Computed values

a-InGaZnO4 (cooling rate 270 K/ps), O atom (bonded to 2 In and 2 Ga; to 1 In and 2 Ga without the defect; 3.60 Å from the defect) at interstitial H (charge -1; as a hydroxyl; nearest metals Zn at 2.6 Å, In at 2.7 Å, In at 2.7 Å, In at 2.7 Å and In at 2.9 Å) by r²SCAN (remark: such values missed their lab check; a learned potential made the glass; it may ionize in a larger cell; metals trap two of the electrons, and in HSE06 such forms are almost never as stable as charge +1) → nuclear quadrupole coupling constant C_Q of ¹⁷O 3.20 MHz, η_Q 0.74
amorphous In-Zn mixed oxide with a molar In-to-Zn ratio of 2:1, O atom (bonded to 2 In and 2 Zn at 1.94 to 2.33 Å), quenched structure 1, no defects by HSE06 on r²SCAN geometries (remark: such values missed their lab check; a learned potential made the glass) → nuclear quadrupole coupling constant C_Q of ¹⁷O 2.70 MHz
amorphous multicomponent oxide with In, Ga and Zn cations in a mole ratio of 3:1:2, O atom (of a hydroxyl; neighbours Zn at 1.94 Å (which has 4 O), In at 2.23 Å (6 O), Ga at 2.33 Å (5 O); H at 0.980 Å; 0.98 Å from the defect) at interstitial H (charge -1; as a hydroxyl; nearest metals Zn at 2.5 Å, Ga at 2.9 Å, In at 2.9 Å, Ga at 2.9 Å and In at 3.0 Å) by LAK on r²SCAN geometries (remark: such values missed their lab check; a learned potential made the glass; it may ionize in a larger cell; metals trap two of the electrons, and in HSE06 such forms are almost never as stable as charge +1) → nuclear quadrupole coupling constant C_Q of ¹⁷O -5.59 MHz, η_Q 0.49
amorphous In-Ga oxide (In:Ga = 1:1), O atom (bonded to 2 In and 1 Ga; 2.48 Å from the defect) at interstitial H (charge -1; as H on metal; nearest metals Ga at 1.7 Å, In at 2.0 Å, In at 2.7 Å, Ga at 3.0 Å and In at 3.6 Å) by LAK on r²SCAN geometries (remark: such values missed their lab check; a learned potential made the glass; usually not the lowest form at this charge) → nuclear quadrupole coupling constant C_Q of ¹⁷O -2.82 MHz
amorphous multicomponent oxide with In, Ga and Zn cations in a mole ratio of 1:2:1, O atom (bonded to 1 In and 3 Ga; to 1 In and 2 Ga without the defect; 2.52 Å from the defect) at an O vacancy holding two H (charge 0; as two H on metals; the missing O was bonded to 1 Ga and 3 Zn; nearest metals Zn at 1.7 Å, Zn at 1.9 Å, Zn at 1.9 Å, Ga at 2.4 Å and In at 3.5 Å) by r²SCAN (remark: such values missed their lab check; a learned potential made the glass; includes a lasting rearrangement of the glass) → nuclear quadrupole coupling constant C_Q of ¹⁷O 3.50 MHz, η_Q 0.61
amorphous multicomponent oxide with In, Ga and Zn cations in a mole ratio of 1:3:6, O atom (neighbours Zn at 1.86 Å (which has 3 O), Zn at 1.90 Å (4 O), Zn at 1.94 Å (4 O); 2.72 Å from the defect) at an O vacancy holding one H (charge -1; as H on metal; the missing O was bonded to 1 In, 1 Ga and 1 Zn; nearest metals Ga at 2.1 Å, Zn at 2.3 Å, Zn at 3.1 Å, In at 3.4 Å and Zn at 3.5 Å) by r²SCAN (remark: such values missed their lab check; a learned potential made the glass; it may ionize in a larger cell; metals trap two of the electrons, and in HSE06 such forms are almost never as stable as charge +1) → nuclear quadrupole coupling constant C_Q of ¹⁷O 4.39 MHz, η_Q 0.24
amorphous multicomponent oxide with In, Ga and Zn cations in a mole ratio of 1:3:2, O atom (bonded to 2 Ga and 1 Zn; to 1 In and 2 Ga without the defect; 3.53 Å from the defect) at interstitial H (charge -1; as a hydroxyl; nearest metals Ga at 2.4 Å, Zn at 2.6 Å, In at 3.0 Å, Ga at 3.1 Å and Zn at 3.3 Å) by LAK on r²SCAN geometries (remark: such values missed their lab check; a learned potential made the glass; metals trap two of the electrons, and in HSE06 such forms are almost never as stable as charge +1; includes a lasting rearrangement of the glass) → nuclear quadrupole coupling constant C_Q of ¹⁷O 5.22 MHz
amorphous multicomponent oxide with In, Ga and Zn cations in a mole ratio of 2:3:1, O atom (bonded to 2 In and 1 Ga at 1.86 to 2.20 Å), quenched structure 1, no defects by HSE06 on r²SCAN geometries (remark: such values missed their lab check; a learned potential made the glass; the sign means little, as η is near 1) → nuclear quadrupole coupling constant C_Q of ¹⁷O 4.57 MHz
amorphous multicomponent oxide with In, Ga and Zn cations in a mole ratio of 5:1:3, O atom (bonded to 1 Ga and 2 Zn; 3.19 Å from the defect) at interstitial H (charge +1; as a hydroxyl; nearest metals Ga at 2.4 Å, Zn at 2.5 Å, Zn at 2.6 Å, Zn at 3.1 Å and Ga at 3.2 Å) by HSE06 on r²SCAN geometries (remark: such values missed their lab check; a learned potential made the glass; includes a lasting rearrangement of the glass) → nuclear quadrupole coupling constant C_Q of ¹⁷O 5.00 MHz
amorphous multicomponent oxide with In, Ga and Zn cations in a mole ratio of 2:1:3, O atom (bonded to 2 In and 2 Zn at 2.01 to 2.23 Å) (the higher in coupling of 2 such), quenched structure 2, no defects by LAK on r²SCAN geometries (remark: such values missed their lab check; a learned potential made the glass) → nuclear quadrupole coupling constant C_Q of ¹⁷O 3.22 MHz
Ga2O3 with an amorphous structure, O atom (bonded to 3 Ga; 2.24 Å from the defect) at an O vacancy holding one H (charge +1; as H on metal; the missing O was bonded to 4 Ga; nearest metals Ga at 1.8 Å, Ga at 2.1 Å, Ga at 2.2 Å, Ga at 2.3 Å and Ga at 3.4 Å) by LAK on r²SCAN geometries (remark: such values missed their lab check; a learned potential made the glass) → nuclear quadrupole coupling constant C_Q of ¹⁷O 5.30 MHz
amorphous In-Zn mixed oxide with a molar In-to-Zn ratio of 1:3, O atom (bonded to 2 In and 2 Zn; 2.80 Å from the defect) at interstitial H (charge -1; as H on metal; nearest metals Zn at 1.7 Å, Zn at 1.7 Å, In at 2.6 Å, Zn at 2.8 Å and Zn at 3.0 Å) by r²SCAN (remark: such values missed their lab check; a learned potential made the glass; usually not the lowest form at this charge; includes a lasting rearrangement of the glass; the sign means little, as η is near 1) → nuclear quadrupole coupling constant C_Q of ¹⁷O 1.71 MHz, η_Q 0.99
amorphous multicomponent oxide with In, Ga and Zn cations in a mole ratio of 2:2:1, O atom (bonded to 1 In and 2 Ga; 3.73 Å from the defect) at interstitial H (charge -1; as a hydroxyl; nearest metals Zn at 2.4 Å, Ga at 2.5 Å, In at 2.5 Å, In at 3.0 Å and Ga at 3.2 Å) by LAK on r²SCAN geometries (remark: such values missed their lab check; a learned potential made the glass; it may ionize in a larger cell; metals trap two of the electrons, and in HSE06 such forms are almost never as stable as charge +1; the sign means little, as η is near 1) → nuclear quadrupole coupling constant C_Q of ¹⁷O -3.83 MHz
amorphous Ga-Zn mixed oxide with a molar Ga-to-Zn ratio of 2:1, O atom (bonded to 3 Ga; 2.22 Å from the defect) at an O vacancy holding one H (charge -1; as H on metal; the missing O was bonded to 3 Ga; nearest metals Ga at 1.4 Å, Ga at 1.6 Å, Ga at 2.2 Å, Ga at 3.4 Å and Zn at 3.4 Å) by HSE06 on r²SCAN geometries (remark: such values missed their lab check; a learned potential made the glass; metals trap two of the electrons, and in HSE06 such forms are almost never as stable as charge +1) → nuclear quadrupole coupling constant C_Q of ¹⁷O 6.39 MHz
amorphous In-Ga mixed oxide with a molar In-to-Ga ratio of 2:1, O atom (bonded to 3 In; 3.95 Å from the defect) at interstitial H (charge -1; as a hydroxyl; nearest metals In at 2.4 Å, In at 2.5 Å, In at 2.6 Å, Ga at 2.8 Å and In at 3.1 Å) by r²SCAN (remark: such values missed their lab check; a learned potential made the glass; the structure isn't a minimum in HSE06; it may ionize in a larger cell; metals trap two of the electrons, and in HSE06 such forms are almost never as stable as charge +1) → nuclear quadrupole coupling constant C_Q of ¹⁷O 3.80 MHz, η_Q 0.55
amorphous In-Ga-Zn oxide (In:Ga:Zn = 2:1:1), O atom (bonded to 3 In at 2.07 to 2.11 Å), defect-free, quenched sample 3 by r²SCAN with semicore states (remark: such values missed their lab check; a learned potential made the glass) → nuclear quadrupole coupling constant C_Q of ¹⁷O 3.79 MHz
In2O3 with an amorphous structure, O atom (bonded to 4 In; 2.90 Å from the defect) at an O vacancy (charge +2; the missing O was bonded to 4 In; nearest metals In at 1.9 Å, In at 2.3 Å, In at 2.6 Å, In at 2.8 Å and In at 3.0 Å) by HSE06 on r²SCAN geometries (remark: such values missed their lab check; a learned potential made the glass) → nuclear quadrupole coupling constant C_Q of ¹⁷O -1.14 MHz
amorphous multicomponent oxide with In, Ga and Zn cations in a mole ratio of 2:1:2, O atom (bonded to 1 In, 1 Ga and 2 Zn; 2.83 Å from the defect) at an O vacancy (charge +2; the missing O was bonded to 2 In, 1 Ga and 1 Zn; nearest metals Ga at 2.1 Å, Zn at 2.4 Å, In at 2.4 Å, In at 2.6 Å and Ga at 3.2 Å) by r²SCAN (remark: such values missed their lab check; a learned potential made the glass) → nuclear quadrupole coupling constant C_Q of ¹⁷O 3.76 MHz, η_Q 0.87
amorphous In-Zn oxide (In:Zn = 1:2), O atom (bonded to 2 In and 2 Zn; 2.62 Å from the defect) at interstitial H (charge -1; as a hydroxyl; nearest metals Zn at 2.5 Å, Zn at 2.5 Å, Zn at 2.6 Å, Zn at 2.6 Å and In at 2.7 Å) by LAK on r²SCAN geometries (remark: such values missed their lab check; a learned potential made the glass; it may ionize in a larger cell; metals trap two of the electrons, and in HSE06 such forms are almost never as stable as charge +1; the sign means little, as η is near 1) → nuclear quadrupole coupling constant C_Q of ¹⁷O 1.44 MHz
amorphous In-Ga mixed oxide with a molar In-to-Ga ratio of 3:1, O atom (bonded to 4 In; 2.79 Å from the defect) at an O vacancy holding one H (charge -1; as H on metal; the missing O was bonded to 2 In and 2 Ga; nearest metals Ga at 2.0 Å, In at 2.2 Å, In at 2.4 Å, Ga at 2.5 Å and Ga at 3.3 Å) by HSE06 on r²SCAN geometries (remark: such values missed their lab check; a learned potential made the glass; it may ionize in a larger cell; metals trap two of the electrons, and in HSE06 such forms are almost never as stable as charge +1; includes a lasting rearrangement of the glass) → nuclear quadrupole coupling constant C_Q of ¹⁷O 0.96 MHz
amorphous multicomponent oxide with In, Ga and Zn cations in a mole ratio of 1:1:2, O atom (bonded to 2 Ga and 1 Zn at 1.80 to 2.07 Å), quenched structure 2, no defects by LAK on r²SCAN geometries (remark: such values missed their lab check; a learned potential made the glass) → nuclear quadrupole coupling constant C_Q of ¹⁷O 4.30 MHz
amorphous In-Ga-Zn oxide (In:Ga:Zn = 1:1:4), O atom (bonded to 1 Ga and 3 Zn at 1.78 to 2.38 Å), defect-free, quenched sample 3 by r²SCAN (remark: such values missed their lab check; a learned potential made the glass) → nuclear quadrupole coupling constant C_Q of ¹⁷O -4.48 MHz, η_Q 0.64
amorphous In-Zn mixed oxide with a molar In-to-Zn ratio of 1:1, O atom (neighbours Zn at 2.02 Å (which has 4 O), In at 2.08 Å (5 O), In at 2.12 Å (5 O), In at 2.32 Å (6 O); 2.94 Å from the defect) at an O vacancy holding one H (charge +1; as H on metal; the missing O was bonded to 4 In; nearest metals In at 2.1 Å, In at 2.2 Å, In at 2.8 Å, Zn at 3.2 Å and In at 3.2 Å) by LAK on r²SCAN geometries (remark: such values missed their lab check; a learned potential made the glass; includes a lasting rearrangement of the glass) → nuclear quadrupole coupling constant C_Q of ¹⁷O -2.27 MHz, η_Q 0.57
amorphous In-Zn oxide (In:Zn = 1:5), O atom (bonded to 4 Zn; 2.95 Å from the defect) at an O vacancy holding one H (charge +1; as H on metal; the missing O was bonded to 4 Zn; nearest metals Zn at 2.0 Å, Zn at 2.1 Å, Zn at 2.2 Å, Zn at 2.6 Å and Zn at 3.6 Å) by r²SCAN (remark: such values missed their lab check; a learned potential made the glass; includes a lasting rearrangement of the glass) → nuclear quadrupole coupling constant C_Q of ¹⁷O -2.03 MHz, η_Q 0.57
amorphous Ga-Zn mixed oxide with a molar Ga-to-Zn ratio of 1:1, O atom (bonded to 2 Ga and 1 Zn at 1.84 to 1.89 Å), quenched structure 1, no defects by r²SCAN with semicore states (remark: such values missed their lab check; a learned potential made the glass) → nuclear quadrupole coupling constant C_Q of ¹⁷O 5.88 MHz
amorphous In-Zn mixed oxide with a molar In-to-Zn ratio of 5:1, O atom (bonded to 3 In; 2.66 Å from the defect) at interstitial H (charge +1; as a hydroxyl; nearest metals Zn at 2.6 Å, In at 2.7 Å, Zn at 2.8 Å, In at 2.9 Å and In at 3.2 Å) by LAK on r²SCAN geometries (remark: such values missed their lab check; a learned potential made the glass) → nuclear quadrupole coupling constant C_Q of ¹⁷O 3.01 MHz
amorphous multicomponent oxide with In, Ga and Zn cations in a mole ratio of 10:1:1, O atom (bonded to 2 In and 1 Ga; 2.76 Å from the defect) at an O vacancy holding two H (charge +2; as one H on metal and a hydroxyl; the missing O was bonded to 3 In; nearest metals In at 1.8 Å, In at 2.3 Å, In at 2.3 Å, In at 3.2 Å and In at 3.6 Å) by r²SCAN (remark: such values missed their lab check; a learned potential made the glass) → nuclear quadrupole coupling constant C_Q of ¹⁷O 6.16 MHz, η_Q 0.21
amorphous multicomponent oxide with In, Ga and Zn cations in a mole ratio of 4:2:3, O atom (bonded to 2 In and 2 Zn; 3.82 Å from the defect) at interstitial H (charge +1; as a hydroxyl; nearest metals Zn at 2.3 Å, Zn at 2.4 Å, In at 2.7 Å, In at 2.8 Å and Ga at 2.9 Å) by r²SCAN (remark: such values missed their lab check; a learned potential made the glass; the structure isn't a minimum in HSE06; includes a lasting rearrangement of the glass) → nuclear quadrupole coupling constant C_Q of ¹⁷O 1.45 MHz, η_Q 0.17
amorphous In-Ga mixed oxide with a molar In-to-Ga ratio of 1:2, O atom (of a hydroxyl; neighbours In at 2.10 Å (which has 5 O), In at 2.15 Å (6 O); H at 0.979 Å; 0.98 Å from the defect) at interstitial H (charge -1; as a hydroxyl; nearest metals Ga at 2.5 Å, In at 2.6 Å, Ga at 2.7 Å, In at 2.7 Å and In at 3.5 Å) by HSE06 on r²SCAN geometries (remark: such values missed their lab check; a learned potential made the glass; metals trap two of the electrons, and in HSE06 such forms are almost never as stable as charge +1; includes a lasting rearrangement of the glass) → nuclear quadrupole coupling constant C_Q of ¹⁷O 6.79 MHz, η_Q 0.55
amorphous multicomponent oxide with In, Ga and Zn cations in a mole ratio of 5:1:6, O atom (bonded to 4 Zn; 2.77 Å from the defect) at interstitial H (charge -1; as H on metal; nearest metals Zn at 1.7 Å, In at 2.0 Å, In at 2.8 Å, In at 3.0 Å and Zn at 3.1 Å) by HSE06 on r²SCAN geometries (remark: such values missed their lab check; a learned potential made the glass; usually not the lowest form at this charge; the sign means little, as η is near 1) → nuclear quadrupole coupling constant C_Q of ¹⁷O 1.73 MHz